Calculated properties

Task: estimate the PET-MAD-S 1.6 (machine-learned potential) result for Hf2ZrGa3Al6 in Fmmm (remark: without LO-TO splitting).
Answer: highest optical phonon frequency at Γ 313 cm-1

Task: estimate the r2SCAN+SOC result for L12 FePd3.
Answer: density of electronic states g(E) within roughly 0.2 eV on either side of the Fermi level 0.601 states/eV per atom, highest spin moment of any atom 3.503 μB and largest orbital moment magnitude on any atom 0.061 μB
In experiments on FePd3 (Pm-3m), the ordered moment is 2.86 μB (Cu3Au type, for Fe).

Q: What does r2SCAN meta-GGA give for Rh2PdZn3 in P4/mmm (at 12 GPa)?
A: The lowest Γ-point phonon frequency excluding acoustic modes (imaginary reported as negative) is 118.2 cm-1.

Q: What does WC give for Zr2CuAs4 in P-4m2?
A: The density of electronic states g(E) within roughly 0.2 eV on either side of the Fermi level is 0.255 states/eV per atom.

Task: estimate the MS1 result for K2VI3F in Immm (remark: doubtful: it includes the strain energy of another functional's geometry).
Answer: ΔE_f -1.65 eV per atom

Task: estimate the optB86b-vdW result for HfRuNiAl in F-43m.
Answer: density of electronic states g(E) within roughly 0.2 eV on either side of the Fermi level 0.643 states/eV per atom and mean Fermi speed 4.097 10⁵ m/s

Q: What does HSE06 hybrid DFT give for Mg5CdZn2O8 in P4/mmm?
A: The calculated band gap is 2.44 eV.

Q: What does r2SCAN meta-GGA give for CdZnHg2STe3 in Amm2 (-2.4% biaxial strain in the (001) plane) (remark: without LO-TO splitting)?
A: The highest optical phonon frequency at Γ is 235 cm-1.

Task: estimate the r2SCAN meta-GGA result for In3Al2AsSb4 in R3m (-0.5% biaxial strain in the (0001) plane).
Answer: E(ε) − E(0) 0.532 meV atom⁻¹ and average of the two in-plane principal stresses (tension taken as positive) -0.547 GPa

Q: What does HSE06+BSE give for KRb3Pt2H4 in P-4m2 (-2.4% uniaxial strain along [100])?
A: The binding energy of the first direct exciton is 1.330 eV.

Task: estimate the TASK result for B7N5P2 in I-4m2 (at 20 GPa).
Answer: calculated E_g (direct) 1.303 eV

Q: What does SevenNet-l3i5 (machine-learned potential) give for SrRh2B2N in I4/mmm?
A: The elastic stiffness constant C44 is 49.56 GPa, the Poisson's ratio ν_H in the Hill approximation is 0.351, the v_L (polycrystal) is 5.721 km/s, the S-wave velocity of the polycrystalline material is 2.738 km/s and the elastic Debye temperature θ_D is 389.2 K.

Q: What does r2SCAN meta-GGA give for Sn2BiSbSe5 in Cm?
A: The lattice parameter along the a axis is 13.35 Å, the b-axis length is 5.916 Å, the length of lattice vector c is 9.426 Å, the ρ_calc is 6.031 g/cm³, the average nearest-neighbor distance is 2.748 Å and the conventional unit cell angle β is 134.6 °.

Q: What does TM give for WTaTe4 in R3m?
A: The density of electronic states g(E) within roughly 0.2 eV on either side of the Fermi level is 0.514 states/eV per atom.

Q: What does HSE12s give for CsRb2Bi in Fm-3m?
A: The lowest Γ-point phonon frequency excluding acoustic modes (imaginary reported as negative) is 36.41 cm-1.

Q: What does PBEsol+U give for TiMn2O6 in P-31m (remark: not the ground state)?
A: The highest spin moment of any atom is 2.993 μB.

Q: What does MACE-MPA-0 (machine-learned potential) give for ZnHg5S2Te4 in P3m1?
A: The incompressibility is 38 GPa.

Task: estimate the r2SCAN meta-GGA result for ordered CdSe0.5S0.5 in P3m1.
Answer: highest Gamma-point phonon wavenumber of the calculated cell 270.3 cm-1

Q: What does r2SCAN meta-GGA give for ZrW2AlC2 in P63/mmc?
A: The ΔE_f is -0.40 eV per atom.

Q: What does TASK give for ordered Mg0.5Hg0.5O in Pmmn (remark: doubtful: the gap is so narrow that the bands may be inverted)?
A: The CBM effective mass is 0.20 m0.

Q: What does PET-OMat-S (machine-learned potential) give for CuAgAl2O4 in P-6m2 (1 + 1 superlattice)?
A: The mean atomic volume is 10.8 Å3/atom.

Task: estimate the r2SCAN meta-GGA result for tantalum diarsenide in P6222.
Answer: ΔE_f -0.07 eV per atom

Task: estimate the r2SCAN+D3(BJ) result for alpha-bismuth telluride (at 1.5 GPa).
Answer: volume change -4.307 %

Q: What does DFT-LDA give for Sn2TiS3Se3 in P3m1 (at 1 GPa)?
A: The mean atomic volume is 21.5 Å3/atom.